Calculated properties

With r²SCAN, we obtain for tetragonal MoPdZr2 in P4/mmm, No. 123 a C_abs/V of a small sphere in water (400–700 nm) of 12 μm²/μm³ and a C_abs/V of a small sphere in water (700–1350 nm) of 4.7 μm²/μm³.